Relaxed structures from a DFT study of the reaction Ga-O + HF → Ga-F + H-O of one molecule with one Ga-O bond in amorphous Ga2O3

They can include metastable forms, forms that only their symmetry keeps from distorting, and reference structures, such as a clean host or a free molecule. Many lattices were held, and may come from another functional. Learned potentials proposed many of the starting structures, and made any amorphous part.

A cell of the film with the gas or its products, at a minimum along the reaction's path (1 F, 42 Ga, 1 H and 63 O atoms), relaxed in r2SCAN+rVV10:
107
Lattice="11.1142 0.0982 0.0598 0.1027 10.4354 0.2634 0.0527 0.2653 10.5203" pbc="T T T"
Ga 11.158 5.573 0.229
O 9.408 6.292 0.347
O 10.256 9.092 0.446
O 5.552 9.781 0.933
Ga 3.735 9.966 0.914
O 0.459 1.876 1.102
O 7.469 8.091 1.139
Ga 10.509 0.408 1.188
Ga 6.701 6.326 1.288
Ga 9.28 7.801 1.321
Ga 2.584 4.793 1.359
O 5.024 6.985 1.648
O 1.08 9.751 1.718
O 0.962 5.659 1.778
O 3.122 3.096 2.027
Ga 1.962 1.714 2.158
O 3.282 0.236 2.284
O 8.579 2.896 2.427
Ga 6.512 9.124 2.517
O 9.383 10.493 2.78
O 6.338 0.486 2.919
H 9.902 3.28 2.867
O 3.492 5.335 2.94
O 7.433 5.874 2.924
O 10.206 7.594 2.886
O 2.244 7.839 2.985
Ga 8.02 1.284 3.131
F 10.674 3.741 3.319
Ga 0.749 6.744 3.296
Ga 3.936 7.117 3.358
Ga 7.722 4.127 3.457
Ga 1.763 9.616 3.538
O 5.986 3.463 3.636
Ga 4.14 3.686 3.554
O 5.035 8.652 3.615
O 1.322 1.065 3.743
O 7.761 8.529 3.806
Ga 4.694 10.475 4.031
Ga 9.606 8.968 4.114
O 4.095 1.838 4.396
Ga 7.602 6.834 4.584
O 0.373 8.902 4.611
O 7.807 1.853 4.92
O 0.679 5.726 4.87
Ga 5.907 2.204 5.093
O 8.357 4.77 5.119
O 3.113 9.843 5.084
O 3.313 6.744 5.185
Ga 2.392 1.377 5.318
O 4.026 4.296 5.383
O 9.226 7.239 5.471
O 5.841 0.36 5.646
O 1.756 3.203 5.641
O 9.424 10.094 5.607
Ga 2.336 5.079 5.658
Ga 10.123 5.519 5.796
O 6.242 6.604 5.783
Ga 3.111 8.267 6.115
Ga 5.436 5.013 6.282
O 0.749 0.836 6.447
Ga 11.183 9.732 6.393
O 6.293 3.36 6.497
Ga 7.863 10.595 6.463
Ga 8.217 3.268 6.57
O 10.045 3.767 6.605
Ga 0.374 2.652 6.7
O 3.28 0.959 7.065
O 1.542 8.45 7.053
O 4.549 8.465 7.244
Ga 9.014 7.78 7.323
O 7.422 8.912 7.252
Ga 4.854 10.257 7.297
O 8.348 1.517 7.411
O 2.161 5.538 7.548
O 10.457 6.39 7.492
Ga 6.196 7.391 7.667
Ga 0.942 6.968 7.948
O 10.18 9.12 7.925
O 5.352 5.655 8.024
O 7.939 6.646 8.282
Ga 2.011 0.915 8.413
O 1.148 2.584 8.417
O 7.905 3.87 8.512
O 5.55 0.343 8.57
O 4.306 3.487 8.835
Ga 2.889 4.645 9.001
Ga 7.992 1.945 9.237
Ga 6.075 4.311 9.19
Ga 9.982 10.279 9.339
Ga 4.809 1.812 9.411
O 0.886 10.237 9.389
Ga 8.621 5.418 9.498
O 5.806 7.929 9.506
O 0.93 7.201 9.791
O 8.146 10.455 9.833
O 9.847 1.642 9.934
O 10.23 4.507 9.85
O 3.179 1.141 9.977
O 6.385 2.526 10.045
Ga 0.173 2.935 9.971
Ga 6.609 9.524 9.97
O 1.595 4.327 10.336
O 3.641 5.735 10.374
Ga 4.327 7.41 10.47
O 6.966 5.294 10.555
O 3.072 8.749 10.62
Ga 1.176 8.887 10.66

A cell of the film after the reaction (1 F, 42 Ga, 1 H and 63 O atoms), relaxed in r2SCAN+rVV10:
107
Lattice="11.1142 0.0982 0.0598 0.1027 10.4354 0.2634 0.0527 0.2653 10.5203" pbc="T T T"
Ga 0.082 5.469 0.169
O 9.434 6.238 0.423
O 10.279 9.082 0.449
O 5.554 9.739 0.85
Ga 3.745 9.98 0.867
Ga 10.528 0.444 1.153
O 0.433 1.977 1.167
O 7.487 8.031 1.163
Ga 9.303 7.788 1.32
Ga 2.624 4.767 1.35
Ga 6.701 6.28 1.353
O 5.028 6.99 1.624
O 1.115 9.83 1.676
O 0.958 5.553 1.817
O 3.181 3.075 1.997
Ga 2.014 1.696 2.121
O 3.317 0.215 2.26
H 9.445 3.046 2.427
Ga 6.51 9.135 2.432
O 9.328 0.172 2.53
O 8.477 2.946 2.473
O 6.303 0.501 2.803
O 3.547 5.311 2.918
O 10.266 7.654 2.874
O 2.265 7.842 2.892
O 7.28 5.918 3.083
Ga 7.941 1.247 3.164
Ga 0.793 6.736 3.279
Ga 3.959 7.114 3.319
Ga 4.239 3.67 3.53
Ga 1.809 9.618 3.508
O 6.07 3.321 3.622
O 5.088 8.637 3.58
O 1.352 1.09 3.717
Ga 7.752 4.232 3.707
O 7.813 8.68 3.775
F 9.655 4.805 3.915
Ga 9.681 9.057 4.048
Ga 4.729 10.454 4.038
O 4.094 1.828 4.383
Ga 7.462 7.077 4.609
O 0.422 8.928 4.592
O 0.815 5.751 4.863
O 7.798 1.746 4.952
O 3.325 6.782 5.117
O 3.132 9.826 5.054
Ga 5.871 2.152 5.17
Ga 2.409 1.4 5.295
O 4.212 4.342 5.346
O 7.638 4.627 5.537
O 9.135 7.102 5.462
O 5.814 0.247 5.555
O 1.814 3.24 5.646
Ga 2.497 5.099 5.646
O 9.469 10.029 5.627
Ga 10.221 5.528 5.685
O 6.13 6.768 5.793
Ga 3.138 8.259 6.104
Ga 5.776 4.9 6.218
O 0.756 0.869 6.417
O 9.983 3.758 6.411
Ga 11.226 9.723 6.4
Ga 7.902 10.561 6.464
Ga 0.362 2.706 6.646
Ga 8.145 3.197 6.716
O 6.144 3.007 6.769
O 3.291 0.97 7.036
O 1.569 8.465 7.047
Ga 9.052 7.722 7.304
O 4.505 8.457 7.311
O 7.457 8.899 7.271
Ga 4.845 10.24 7.255
O 10.526 6.372 7.413
O 8.452 1.438 7.467
O 2.243 5.578 7.53
Ga 6.199 7.361 7.654
Ga 0.978 6.968 7.928
O 10.209 9.073 7.925
O 5.514 5.558 7.964
O 7.993 6.653 8.341
Ga 1.992 0.928 8.354
O 1.104 2.591 8.378
O 5.592 0.337 8.499
O 7.953 3.816 8.582
O 4.31 3.507 8.932
Ga 2.922 4.68 8.989
Ga 6.099 4.268 9.217
Ga 4.825 1.8 9.328
Ga 8.002 1.893 9.289
Ga 9.985 10.249 9.32
O 0.876 10.254 9.364
Ga 8.631 5.411 9.546
O 5.83 7.89 9.483
O 10.255 4.508 9.842
O 0.933 7.202 9.784
O 3.186 1.133 9.912
Ga 6.614 9.502 9.88
O 8.167 10.415 9.888
O 9.866 1.624 9.988
Ga 0.204 2.943 9.966
O 6.389 2.472 10.056
O 1.622 4.327 10.31
O 3.641 5.768 10.364
Ga 4.34 7.432 10.454
O 6.988 5.257 10.607
O 3.074 8.763 10.581
Ga 1.188 8.907 10.636

A cell of the film with the gas or its products, at a minimum along the reaction's path (1 F, 42 Ga, 1 H and 63 O atoms), relaxed in r2SCAN+rVV10:
107
Lattice="11.1142 0.0982 0.0598 0.1027 10.4354 0.2634 0.0527 0.2653 10.5203" pbc="T T T"
Ga 11.158 5.559 0.21
O 9.414 6.296 0.277
O 10.258 9.08 0.447
H 5.959 2.795 0.742
O 5.564 9.787 0.903
Ga 3.751 9.978 0.888
O 0.395 1.897 1.129
O 7.46 8.069 1.085
Ga 10.463 0.416 1.188
Ga 6.69 6.281 1.226
Ga 9.265 7.78 1.29
F 5.362 3.315 1.379
Ga 2.569 4.768 1.352
O 5.053 7.021 1.602
O 1.062 9.785 1.717
O 0.902 5.56 1.805
Ga 1.899 1.644 2.159
O 2.894 3.125 2.195
O 3.27 0.238 2.257
O 8.408 2.83 2.282
Ga 6.491 9.078 2.49
O 7.472 5.83 2.832
O 9.355 10.459 2.778
O 6.319 0.44 2.918
O 3.566 5.34 2.865
O 10.189 7.568 2.855
O 2.218 7.812 2.917
Ga 7.992 1.27 3.107
Ga 0.73 6.73 3.278
Ga 3.926 7.106 3.316
Ga 7.727 4.075 3.37
Ga 4.167 3.675 3.501
Ga 1.736 9.576 3.534
O 5.002 8.638 3.587
O 1.276 1.01 3.758
O 7.745 8.466 3.764
O 5.988 3.616 3.888
Ga 4.679 10.465 3.996
Ga 9.577 8.936 4.093
O 4.108 1.81 4.38
Ga 7.627 6.751 4.52
O 0.359 8.831 4.599
O 0.638 5.64 4.809
O 7.797 1.843 4.914
O 8.404 4.752 5.034
Ga 5.888 2.191 5.141
O 3.249 6.722 5.132
O 3.095 9.817 5.055
Ga 2.386 1.36 5.295
O 3.963 4.259 5.364
O 9.222 7.22 5.449
O 1.706 3.161 5.62
Ga 2.298 5.044 5.642
O 9.419 10.059 5.592
O 5.851 0.346 5.652
O 6.237 6.571 5.697
Ga 10.111 5.509 5.804
Ga 3.098 8.238 6.081
Ga 5.427 4.98 6.169
Ga 11.179 9.692 6.376
O 0.743 0.793 6.459
Ga 8.212 3.226 6.52
Ga 7.862 10.573 6.45
O 6.282 3.338 6.57
O 10.033 3.737 6.58
Ga 0.354 2.609 6.711
O 3.284 0.942 7.044
O 1.543 8.429 7.045
O 4.544 8.441 7.192
O 7.415 8.89 7.239
Ga 9.001 7.766 7.293
Ga 4.852 10.228 7.281
O 8.367 1.489 7.39
O 2.138 5.518 7.531
O 10.459 6.377 7.485
Ga 6.183 7.368 7.601
O 5.315 5.653 7.923
O 10.178 9.084 7.913
Ga 0.939 6.961 7.958
O 7.925 6.577 8.182
Ga 2.001 0.881 8.381
O 1.14 2.55 8.412
O 5.56 0.337 8.543
O 7.924 3.825 8.495
O 4.336 3.494 8.823
Ga 6.096 4.334 9.049
Ga 2.91 4.66 8.984
Ga 8.036 1.924 9.216
Ga 10 10.243 9.328
Ga 4.801 1.803 9.352
Ga 8.641 5.405 9.443
O 5.796 7.925 9.447
O 0.888 10.206 9.378
O 10.248 4.495 9.812
O 0.945 7.193 9.804
O 8.158 10.436 9.805
O 3.179 1.142 9.945
O 9.86 1.618 9.916
Ga 6.622 9.501 9.947
O 6.404 2.483 10.043
Ga 0.183 2.921 9.971
O 1.614 4.3 10.314
O 6.971 5.304 10.44
O 3.605 5.761 10.354
Ga 4.327 7.417 10.44
O 3.073 8.762 10.609
Ga 1.179 8.889 10.677

A cell of the film with the gas or its products, at a minimum along the reaction's path (1 F, 42 Ga, 1 H and 63 O atoms), relaxed in r2SCAN+rVV10:
107
Lattice="11.1142 0.0982 0.0598 0.1027 10.4354 0.2634 0.0527 0.2653 10.5203" pbc="T T T"
O 9.393 6.275 0.273
O 10.255 9.047 0.409
H 7.018 2.446 0.691
Ga 3.689 9.965 0.905
O 5.524 9.829 0.967
O 0.382 1.854 1.123
F 4.567 2.42 1.124
O 7.461 8.121 1.07
Ga 10.465 0.369 1.155
Ga 6.679 6.335 1.188
Ga 9.252 7.773 1.275
Ga 2.552 4.806 1.386
O 5.075 7.123 1.6
O 1.033 9.71 1.712
O 0.899 5.641 1.775
O 8.198 2.796 2.086
Ga 1.867 1.668 2.194
O 3.195 0.229 2.273
O 2.559 3.281 2.492
Ga 6.452 9.056 2.525
O 9.323 10.46 2.733
O 3.689 5.365 2.805
O 7.441 5.821 2.778
O 10.153 7.56 2.849
O 6.299 0.399 3.013
O 2.23 7.799 2.976
Ga 7.955 1.263 3.06
Ga 7.668 4.049 3.285
Ga 0.705 6.765 3.287
Ga 3.935 7.108 3.363
Ga 4.072 3.658 3.521
Ga 1.716 9.57 3.536
O 4.976 8.651 3.64
O 5.91 3.523 3.671
O 7.74 8.433 3.748
O 1.216 0.983 3.766
Ga 4.609 10.48 3.975
Ga 9.547 8.951 4.073
O 4.078 1.789 4.404
Ga 7.664 6.709 4.485
O 0.321 8.803 4.576
O 7.818 1.984 4.803
O 0.668 5.654 4.809
O 8.428 4.77 4.903
O 3.054 9.825 5.048
Ga 5.884 2.237 5.083
O 3.341 6.722 5.215
Ga 2.333 1.337 5.313
O 3.951 4.252 5.351
O 9.234 7.205 5.452
O 9.4 10.104 5.543
O 1.681 3.159 5.646
Ga 2.29 5.027 5.677
O 6.262 6.63 5.666
O 5.928 0.492 5.818
Ga 10.133 5.513 5.777
Ga 5.369 5.098 6.108
Ga 3.178 8.294 6.116
Ga 11.18 9.681 6.342
O 0.684 0.794 6.431
Ga 8.202 3.246 6.396
O 6.305 3.488 6.428
Ga 7.879 10.563 6.468
O 10.007 3.76 6.556
Ga 0.317 2.597 6.722
O 3.228 0.95 7.04
O 1.565 8.391 7.005
O 4.609 8.63 7.216
O 7.458 8.871 7.206
O 8.397 1.544 7.303
Ga 9.009 7.716 7.298
O 10.475 6.343 7.484
Ga 4.902 10.442 7.463
O 2.17 5.46 7.57
Ga 6.173 7.472 7.581
O 5.228 5.765 7.87
Ga 0.972 6.927 7.924
O 10.198 9.051 7.854
O 7.899 6.547 8.191
O 1.132 2.549 8.411
Ga 2.055 0.914 8.456
O 7.847 3.814 8.494
O 5.56 0.568 8.759
Ga 6.1 4.492 8.932
O 4.504 3.492 8.955
Ga 2.99 4.627 9.03
Ga 8.118 1.882 9.13
O 0.919 10.174 9.345
Ga 10.056 10.195 9.28
Ga 8.632 5.375 9.455
O 5.805 7.993 9.452
O 8.199 10.375 9.637
O 10.249 4.47 9.823
O 0.937 7.171 9.768
O 9.902 1.577 9.865
O 3.148 1.152 9.994
Ga 4.897 1.95 9.967
Ga 0.206 2.905 9.979
Ga 6.611 9.586 10.001
O 1.657 4.272 10.342
O 6.772 2.297 10.359
O 3.626 5.776 10.384
Ga 4.341 7.438 10.439
O 6.918 5.289 10.45
O 3.06 8.745 10.607
Ga 11.207 5.824 10.711
Ga 1.174 8.855 10.651

A cell of the film after the reaction (1 F, 42 Ga, 1 H and 63 O atoms), relaxed in r2SCAN+rVV10:
107
Lattice="11.1142 0.0982 0.0598 0.1027 10.4354 0.2634 0.0527 0.2653 10.5203" pbc="T T T"
O 9.394 6.271 0.263
O 10.256 9.037 0.407
H 7.041 2.443 0.692
Ga 3.695 9.969 0.897
O 5.529 9.817 0.97
O 0.375 1.852 1.122
F 4.57 2.413 1.122
O 7.459 8.104 1.07
Ga 10.46 0.363 1.151
Ga 6.69 6.305 1.215
Ga 9.251 7.762 1.276
Ga 2.543 4.801 1.385
O 5.086 7.098 1.62
O 1.028 9.711 1.713
O 0.888 5.636 1.77
O 8.177 2.792 2.05
Ga 1.859 1.665 2.192
O 3.19 0.235 2.263
O 2.558 3.274 2.485
Ga 6.45 9.045 2.528
O 9.316 10.448 2.723
O 3.645 5.373 2.822
O 7.471 5.787 2.786
O 10.152 7.559 2.852
O 6.306 0.395 3.023
Ga 7.961 1.262 3.04
O 2.219 7.801 2.99
Ga 7.683 4.002 3.326
Ga 0.7 6.756 3.279
Ga 3.928 7.112 3.372
Ga 4.055 3.666 3.528
Ga 1.705 9.572 3.539
O 4.963 8.661 3.634
O 5.888 3.561 3.671
O 7.732 8.414 3.745
O 1.213 0.987 3.766
Ga 4.603 10.493 3.952
Ga 9.53 8.945 4.081
O 4.089 1.789 4.408
Ga 7.675 6.691 4.49
O 0.302 8.821 4.579
O 7.836 2.13 4.723
O 0.667 5.66 4.811
O 8.445 4.808 4.925
O 3.05 9.832 5.041
Ga 5.904 2.256 5.066
O 3.348 6.728 5.228
Ga 2.335 1.339 5.311
O 3.937 4.251 5.36
O 9.242 7.232 5.461
O 9.374 10.143 5.523
O 1.674 3.16 5.641
Ga 2.284 5.033 5.681
O 6.262 6.634 5.665
O 5.98 0.526 5.832
Ga 10.135 5.521 5.781
Ga 5.359 5.106 6.098
Ga 3.182 8.308 6.117
Ga 11.17 9.689 6.336
O 0.685 0.794 6.435
Ga 8.202 3.262 6.406
O 6.304 3.502 6.427
Ga 7.888 10.518 6.524
O 10.01 3.765 6.567
Ga 0.314 2.598 6.721
O 3.235 0.956 7.033
O 1.566 8.398 7.003
O 4.624 8.651 7.199
O 7.46 8.847 7.237
O 8.392 1.547 7.287
Ga 9.013 7.691 7.315
O 10.482 6.345 7.492
Ga 4.919 10.463 7.452
O 2.168 5.46 7.573
Ga 6.162 7.463 7.583
O 10.183 9.063 7.837
O 5.213 5.769 7.865
Ga 0.981 6.934 7.923
O 7.894 6.519 8.188
Ga 2.058 0.91 8.447
O 1.135 2.543 8.41
O 7.844 3.802 8.493
O 5.568 0.565 8.761
Ga 6.099 4.499 8.918
O 4.507 3.493 8.954
Ga 2.994 4.627 9.03
Ga 8.115 1.872 9.124
O 0.928 10.165 9.345
Ga 10.065 10.191 9.281
Ga 8.627 5.357 9.463
O 5.794 7.99 9.451
O 8.201 10.363 9.619
O 10.248 4.46 9.82
O 0.939 7.17 9.768
O 9.903 1.567 9.856
O 3.157 1.148 9.981
Ga 4.908 1.954 9.964
Ga 0.207 2.898 9.975
Ga 6.616 9.572 10.004
O 1.654 4.27 10.338
O 6.782 2.281 10.365
O 6.911 5.285 10.445
O 3.623 5.772 10.391
Ga 4.349 7.43 10.459
O 3.063 8.733 10.631
Ga 11.206 5.819 10.701
Ga 1.178 8.85 10.658

A cell of the film after the reaction (1 F, 42 Ga, 1 H and 63 O atoms), relaxed in r2SCAN+rVV10:
107
Lattice="10.7767 0.0736 0.2596 0.0737 10.7479 0.222 0.2595 0.2242 10.6648" pbc="T T T"
Ga 5.093 0.129 0.211
O 7.657 2.426 0.345
Ga 2.946 7.808 0.257
O 8.492 5.778 0.383
Ga 7.175 7.041 0.514
O 1.869 3.168 0.73
O 5.476 6.423 0.82
O 10.187 9.26 0.919
Ga 8.267 9.933 1.334
Ga 10.051 5.471 1.397
O 5.216 3.562 1.6
O 6.445 10.378 1.721
Ga 8.69 2.406 1.838
O 10.008 3.71 1.909
O 2.247 8.11 1.914
O 7.828 8.111 1.915
Ga 0.394 8.338 1.934
O 4.103 0.606 1.971
O 8.955 0.588 2.124
Ga 5.224 5.29 2.235
Ga 0.963 3.082 2.303
O 10.666 6.683 2.603
Ga 4.377 2.294 2.686
O 3.721 5.71 3.146
O 5.051 8.212 3.054
Ga 5.129 10.073 3.144
O 0.497 1.479 3.15
O 7.859 3.018 3.383
O 6.596 5.769 3.412
Ga 6.82 7.644 3.418
O 2.804 2.826 3.536
Ga 3.25 7.566 3.466
Ga 9.872 0.278 3.734
O 0.852 4.41 3.671
O 10.756 9.377 3.678
Ga 2.639 4.635 4.207
O 5.428 2.217 4.259
Ga 7.804 4.617 4.305
O 2.738 9.157 4.324
O 8.982 5.942 4.547
Ga 10.84 6.141 4.504
O 1.877 6.64 4.577
Ga 1.584 1.392 4.681
O 8.319 0.508 4.784
O 7.633 8.429 4.852
Ga 7.271 2.05 4.973
H 0.588 3.438 5.007
Ga 0.934 8.947 5.033
O 5.311 10.199 4.989
O 2.957 0.595 5.517
O 0.322 10.751 5.461
Ga 4.664 1.229 5.648
O 0.741 2.734 5.692
O 10.45 7.669 5.739
O 7.724 3.643 5.884
Ga 8.688 7.273 5.902
O 4.22 7.45 5.947
O 2.971 4.763 6.016
Ga 3.666 9.362 6.004
Ga 7.172 9.979 5.988
O 6.43 0.966 6.428
F 10.791 5.149 6.425
Ga 2.558 6.637 6.379
O 1.886 8.594 6.661
O 5.649 5.027 6.922
Ga 10.052 0.298 7.027
Ga 5.761 6.941 7.002
O 7.675 6.414 7.145
O 6.34 8.759 7.12
O 4.4 2.263 7.234
O 8.7 9.864 7.241
Ga 4.123 4.06 7.258
Ga 10.721 3.583 7.533
Ga 7.383 4.482 7.651
O 9.78 1.925 7.803
O 4.103 10.006 7.782
O 1.717 6.444 8.004
Ga 5.828 1.535 8.231
Ga 0.922 8.174 8.246
O 9.235 4.47 8.441
O 7.237 2.696 8.522
O 1.298 3.619 8.556
O 11.012 10.12 8.621
O 4.912 7.315 8.686
O 9.904 7.722 8.827
Ga 5.628 9.067 8.821
Ga 8.694 9.191 8.948
O 3.767 4.554 8.974
Ga 3 10.226 9.193
Ga 8.777 1.985 9.436
Ga 2.088 5.262 9.432
Ga 9.68 5.97 9.377
O 6.273 10.731 9.364
O 6.495 4.928 9.573
O 7.282 8.342 9.736
O 1.982 8.731 9.697
O 1.919 0.713 9.811
Ga 4.896 5.862 9.808
Ga 1.391 2.496 10.012
O 5.081 2.027 10.084
O 8.835 10.732 10.132
O 0.441 5.71 10.199
Ga 10.943 10.802 10.374
O 10.425 1.888 10.487
Ga 6.285 3.364 10.512
O 4.331 9.542 10.51
O 3.24 6.244 10.697

A cell of the film with the gas or its products, at a minimum along the reaction's path (1 F, 42 Ga, 1 H and 63 O atoms), relaxed in r2SCAN+rVV10:
107
Lattice="10.8116 -0.0692 -0.0352 -0.0692 10.5861 -0.1108 -0.0352 -0.1108 10.7491" pbc="T T T"
O 9.494 6.217 -0.025
O 6.088 0.923 0.09
Ga 1.038 3.165 0.098
O 4.406 6.73 0.053
Ga 6.925 2.653 0.242
Ga 9.818 0.49 0.266
O 10.597 9.271 0.278
Ga 2.634 6.476 0.503
O 1.557 4.979 0.713
O 8.482 1.743 0.858
Ga 5.444 8.028 0.901
Ga 7.889 5.493 1.033
O 7.776 9.707 1.06
O 7.041 7.082 1.25
O 3.957 2.279 1.273
Ga 4.749 0.55 1.409
O 4.326 9.326 1.537
O 6.484 3.772 1.741
O 1.785 9.92 1.666
O 0.622 3.039 2.041
O 10.051 0.332 2.23
O 2.693 7.171 2.249
Ga 0.095 9.334 2.32
Ga 4.7 3.539 2.388
Ga 7.944 8.366 2.401
Ga 7.978 0.638 2.459
Ga 1.478 4.611 2.531
O 9.743 7.751 2.481
O 8.587 5.062 2.717
O 6.119 0.856 2.796
O 3.301 4.64 2.807
F 6.063 8.485 2.947
Ga 2.939 9.04 2.879
Ga 10.396 1.94 3.093
H 5.801 6.941 3.127
Ga 7.437 3.671 3.471
O 5.491 6.076 3.495
O 8.598 2.205 3.589
O 3.659 0.264 3.7
Ga 3.599 6.333 3.71
Ga 9.597 6.322 3.722
O 8.216 9.838 3.682
O 0.505 5.456 3.815
O 1.131 8.963 3.849
O 5.558 3.434 4.034
Ga 5.42 0.249 4.376
O 7.87 7.278 4.354
O 3.659 8.121 4.436
O 0.512 1.334 4.583
Ga 2.367 1.064 4.784
Ga 6.568 6.127 5.067
O 7.6 4.583 5.213
Ga 7.716 9.038 5.222
O 2.888 5.629 5.268
O 2.946 2.652 5.359
O 5.913 9.496 5.415
Ga 4.7 2.94 5.595
Ga 1.041 5.833 5.643
O 10.099 6.474 5.569
Ga 1.127 8.997 5.645
O 5.76 1.451 5.786
Ga 4.593 8.326 6.005
O 2.449 10.294 5.993
Ga 10.3 1.144 6.159
O 5.423 6.719 6.318
O 10.511 9.81 6.346
O 10.085 3.011 6.424
O 8.533 0.493 6.611
Ga 8.526 3.851 6.618
O 1.519 7.522 6.653
O 8.097 8.36 6.887
Ga 3.317 5.173 6.999
O 4.728 4.019 7.099
Ga 9.256 6.932 7.129
Ga 6.924 1.187 7.191
O 1.452 4.766 7.165
O 0.83 1.499 7.55
O 7.283 2.972 7.699
Ga 9.269 9.616 7.738
Ga 2.276 0.448 7.785
O 8.965 5.25 7.775
O 4.076 8.664 7.816
Ga 0.821 3.268 7.974
O 3.926 1.15 8.184
O 6.431 -0.065 8.398
O 3.402 6.312 8.408
Ga 2.217 7.833 8.351
Ga 6.019 4.17 8.491
O 10.048 7.931 8.453
O 6.438 5.887 8.795
O 1.704 9.625 8.801
Ga 4.635 10.163 8.856
Ga 5.061 7.02 8.971
O 8.807 10.424 9.329
O 2.294 3.041 9.47
O 10.562 3.476 9.451
Ga 9.283 4.738 9.509
Ga 3.829 2.134 9.926
O 5.4 3.125 9.854
O 5.745 8.662 9.898
O 1.512 7.303 10.055
Ga 7.11 10.042 10.059
Ga 10.472 7.546 10.209
O 7.825 4.115 10.407
O 3.571 0.205 10.461
Ga 1.663 10.205 10.629
O 0.645 1.169 10.651

A cell of the film after the reaction (1 F, 42 Ga, 1 H and 63 O atoms), relaxed in r2SCAN+rVV10:
107
Lattice="10.8116 -0.0692 -0.0352 -0.0692 10.5861 -0.1108 -0.0352 -0.1108 10.7491" pbc="T T T"
O 9.477 6.218 -0.08
Ga 1.673 10.326 -0.099
O 6.047 0.897 0.105
Ga 0.987 3.175 0.162
O 4.438 6.634 0.248
Ga 9.809 0.476 0.252
Ga 6.916 2.644 0.254
O 10.592 9.255 0.274
Ga 2.609 6.455 0.555
O 8.439 1.679 0.814
O 1.447 5.016 0.76
Ga 8.002 5.49 1.036
Ga 5.446 8.061 1.038
O 7.698 9.613 1.087
O 3.944 2.264 1.281
Ga 4.722 0.534 1.444
O 6.972 6.956 1.427
O 4.231 9.323 1.516
O 6.468 3.754 1.748
O 1.726 9.981 1.704
O 0.61 3.012 2.085
O 10.006 0.328 2.206
O 2.611 7.206 2.265
Ga 0.046 9.336 2.341
Ga 7.946 0.6 2.433
Ga 4.686 3.532 2.397
O 9.721 7.726 2.48
Ga 7.902 8.329 2.526
Ga 1.469 4.59 2.574
O 3.306 4.688 2.712
O 8.61 5.048 2.748
H 6.005 6.34 2.672
O 6.098 0.815 2.801
F 6.011 8.549 2.942
Ga 2.88 9.067 2.892
Ga 10.34 1.928 3.129
O 8.53 2.185 3.525
Ga 7.398 3.669 3.482
O 5.497 5.985 3.451
Ga 3.619 6.387 3.643
O 3.643 0.268 3.691
Ga 9.626 6.315 3.749
O 8.229 9.85 3.696
O 0.508 5.427 3.857
O 1.075 8.945 3.874
O 5.533 3.331 4.029
Ga 5.397 0.228 4.383
O 7.88 7.337 4.379
O 3.667 8.159 4.409
O 0.476 1.232 4.552
Ga 2.33 1.084 4.742
Ga 6.537 6.22 5.006
O 2.887 2.702 5.232
O 7.504 4.634 5.203
O 2.913 5.645 5.182
Ga 7.776 9.192 5.321
O 5.926 9.486 5.431
Ga 4.628 2.928 5.585
O 10.151 6.514 5.58
Ga 1.088 5.813 5.668
Ga 1.109 9.014 5.667
O 5.647 1.408 5.834
O 9.934 2.973 6.049
Ga 4.548 8.388 6.008
O 2.405 10.348 5.976
Ga 10.291 1.179 6.165
O 5.266 6.678 6.235
O 8.455 0.371 6.536
Ga 8.47 3.814 6.537
O 10.557 9.879 6.467
O 1.591 7.541 6.65
Ga 3.588 5.464 6.876
O 8.106 8.317 6.918
O 4.715 4.022 7.073
Ga 9.252 6.877 7.126
Ga 6.877 1.117 7.176
O 1.622 4.842 7.19
O 0.862 1.674 7.507
O 7.291 2.896 7.672
O 8.965 5.179 7.722
O 3.944 8.828 7.725
Ga 2.21 0.471 7.775
Ga 9.295 9.541 7.796
Ga 1.161 3.373 8.12
O 3.852 1.212 8.211
O 6.383 -0.101 8.428
Ga 6.017 4.08 8.432
O 3.514 6.409 8.447
Ga 2.266 7.897 8.357
O 10.081 7.862 8.447
O 6.47 5.793 8.758
O 1.624 9.666 8.812
Ga 4.568 10.194 8.832
Ga 5.132 6.862 9.25
O 8.768 10.373 9.34
O 10.644 3.522 9.412
Ga 9.289 4.7 9.461
O 2.35 3.109 9.616
O 5.422 3.109 9.852
Ga 3.852 2.117 9.987
O 5.715 8.569 9.952
O 1.565 7.318 10.062
Ga 7.062 10.001 10.089
Ga 10.515 7.525 10.209
O 7.894 4.075 10.45
O 3.543 0.19 10.463
O 0.619 1.187 10.633
